Calculated properties

## amorphous In-Ga-Zn oxide (In:Ga:Zn = 3:1:2), O atom (bonded to 2 In and 1 Ga; 3.86 Å from the defect) at interstitial H (charge +1; as a hydroxyl; nearest metals Zn at 2.5 Å, In at 2.5 Å, Zn at 2.7 Å, In at 2.8 Å and Ga at 3.5 Å)
r2SCAN results
remark: not checked against measurements; a learned potential made the glass; includes a lasting rearrangement of the glass; without the cell's charged background, about 0.2 eV higher per unit of positive charge; with the core hole its sign may differ
initial-state O 1s binding-energy shift (relative to its element's mean in the defect-free film): 0.20 eV
initial-state O 1s binding-energy shift (relative to the same atom without the defect): 0.05 eV

## amorphous Si₃N₄ surface with 4.3 NH₂ nm⁻² and 4.3 NH nm⁻², reaction N-H* + Ru(tmm)(CO)3 → N-Ru(CO)3(tmm·H)* (Ru(tmm)(CO)3 = tricarbonyl(trimethylenemethane)ruthenium) at a full inhibitor layer of benzotriazole (bound by benzotriazole + NH2* → C6H4N3* + NH3; 3.4 per nm²), 1.16 nm² slab cell, gas phase at 10 Pa
transition-state theory on optB88-vdW//r²SCAN+rVV10 results
remark: not checked against measurements; a higher saddle may lie on the way; from a constrained structure, not a true saddle; its edge-sharing tetrahedra may be unusually reactive; one patch of a glass that a learned potential made; the slab has a lower form; the true top may be higher; with estimated vibrations
Arrhenius activation energy of the reaction from the adsorbed state (250 °C): 2.84 eV
log10 of the rate constant of the reaction from the adsorbed state in s⁻¹ (250 °C): -14.2
log10 of the reverse rate constant in s⁻¹ (250 °C): 7.2
log10 of the forward rate per site in s⁻¹, ignoring the reverse reaction (250 °C): -21.1

## Si–C bond cleavage in the low-k organosilicate cluster model SiF₃–CH₃ by OH⁻ with N(CH₃)₄⁺ in aqueous solution, associative reaction path, 1 M etchant as a preformed complex, 3 added explicit waters
r²SCAN-D4/SMD//B3LYP-D4 results
remark: this method missed its lab check; the change with temperature is unreliable
log10 of the Eyring rate per bond in s⁻¹ (80 °C, 1 mol/L of preassociated etchant): -6.8

## atomic F adsorbed on GaAs(100)-(2×2), ending in As-S pairs, surface concentration 0.78E14 cm-2
r²SCAN+rVV10 results
remark: a bond of the surface opens
deformation energy of the surface: 1.31 eV
interaction energy of the deformed adsorbate and surface: -4.56 eV
nonlocal dispersion term of the adsorption energy: -0.05 eV
zero-point energy change on adsorption: 0.05 eV
highest harmonic wavenumber of the adsorbate: 555 cm-1

## the gas-phase reaction InH2(SiMe3) → InH2 + SiMe3
a collision-limit estimate on PBE0-D3(BJ) results
remark: not checked against measurements
log10 of an upper bound on the high-pressure rate constant in s⁻¹ (200 °C): -10.5
log10 of an upper bound on the high-pressure rate constant in s⁻¹ (300 °C): -5.7
log10 of an upper bound on the high-pressure rate constant in s⁻¹ (400 °C): -2.3

## amorphous InGaZnO4, O atom (neighbours Ga at 1.80 Å (which has 4 O), Zn at 1.86 Å (4 O), Zn at 1.94 Å (4 O); 2.52 Å from the defect) at an O vacancy (charge +2; the missing O was bonded to 1 In, 1 Ga and 1 Zn; nearest metals In at 1.7 Å, Zn at 2.1 Å, Zn at 3.0 Å, Ga at 3.1 Å and Ga at 3.4 Å)
r2SCAN results
remark: not checked against measurements; a learned potential made the glass; includes a lasting rearrangement of the glass; without the cell's charged background, about 0.2 eV higher per unit of positive charge; with the core hole its sign may differ
initial-state O 1s binding-energy shift (relative to its element's mean in the defect-free film): -0.14 eV
initial-state O 1s binding-energy shift (relative to the same atom without the defect): -0.41 eV

## polar orthorhombic (Pca21) ZrO₂ with Ge on 6.25% of the cation sites, σ = 0, Zr₃₀Ge₂O₆₄ SQS (one configuration), homogeneous P reversal through Pbcm, O anions traversing the metal planes
r²SCAN+rVV10 results
volume per cation site (at the transition state): 32.69 Å³
calculated band gap (at the transition state): 4.06 eV

## a 3-atom Al cluster on monolayer MoS2, lowest form found, unreacted with the surface
r²SCAN+rVV10 results
remark: this method missed its lab check
binding energy per atom against isolated adatoms (positive if bound): 0.41 eV
energy to detach one atom as an isolated adatom: 0.86 eV
energy per atom relative to the bulk metal: 1.80 eV
binding energy per atom against free atoms (positive if bound): 1.94 eV